Simulation summary

When gaseous Co(C2Me2)(CO)(NO) (name: (2-butyne)(carbonyl)(nitrosyl)cobalt) is calculated with G0W0@ωB97X-D3(BJ)//ωB97X-D3(BJ) (remark: not checked against measurements; spin-contaminated), the binding energy of occupied level 25 counted down from the HOMO, degenerate levels counted once is 16.5 eV, the binding energy of occupied level 26 counted down from the HOMO, degenerate levels counted once is 17.1 eV, the binding energy of occupied level 27 counted down from the HOMO, degenerate levels counted once is 19.0 eV, the binding energy of occupied level 28 counted down from the HOMO, degenerate levels counted once is 20.6 eV, the binding energy of occupied level 29 counted down from the HOMO, degenerate levels counted once is 22.1 eV and the binding energy of occupied level 30 counted down from the HOMO, degenerate levels counted once is 22.2 eV. When gaseous Mo(EtCp)(NO) (name: (ethylcyclopentadienyl)(nitrosyl)molybdenum) is calculated with G0W0@ωB97X-D3(BJ)//ωB97X-D3(BJ) (remark: not checked against measurements; a ground state's spin is unsure), the binding energy of occupied level 25 counted down from the HOMO, degenerate levels counted once is 20.0 eV, the binding energy of occupied level 26 counted down from the HOMO, degenerate levels counted once is 20.3 eV, the binding energy of occupied level 27 counted down from the HOMO, degenerate levels counted once is 20.3 eV, the binding energy of occupied level 28 counted down from the HOMO, degenerate levels counted once is 20.5 eV, the binding energy of occupied level 29 counted down from the HOMO, degenerate levels counted once is 22.7 eV and the binding energy of occupied level 30 counted down from the HOMO, degenerate levels counted once is 24.8 eV.